DFT results

We ran r2SCAN on the (22-43)[1-100] symmetrical tilt boundary in hexagonal close-packed titanium and found that its nearest-neighbor Ti-Ti distance (shortest) is 2.61 Å.